Calculated properties

With SCAN+rVV10, we obtain for Mo5Nb2Ti in I4/mmm (remark: doubtful) an energy of mixing from Ti3Mo5 and Nb3Mo5 in the Im-3m structure of -6.749 meV/atom.